Computed values

1. PdAg2Cu3Sn2 [Pm], +3% shear strain between [010] and [001]: LDA (VWN) N(E) within ~0.2 eV of EF 0.302 states/eV per atom
2. Ti2SeS [Imm2]: GFN1-xTB (tight binding) N(E) within ~0.2 eV of EF 2.708 states/eV per atom, mean Fermi speed 0.521 10⁵ m/s
3. VSn3S8, ultrathin sheet: PBE N(E) within ~0.2 eV of EF 0.330 states/eV per atom, spin polarization P close to the Fermi level 96.99 %, maximum site-projected spin moment 0.909 Bohr magnetons
4. ThCu2H2 [P6/mmm]: r2SCAN N(E) within ~0.2 eV of EF 0.468 states/eV per atom
5. TlGaBi2 [P4/mmm, tetragonal]: revPBE N(E) within ~0.2 eV of EF 0.498 states/eV per atom
6. Pd2CuAl [P-6m2, hexagonal], at 4 GPa: WC N(E) within ~0.2 eV of EF 0.497 states/eV per atom
7. Ga3AlN2As2 [P3m1, trigonal]: TPSS N(E) within ~0.2 eV of EF 0.123 states/eV per atom
8. MoReSe4 [P-6m2]: LDA N(E) within ~0.2 eV of EF 0.568 states/eV per atom, maximum site-projected spin moment 0.002 Bohr magnetons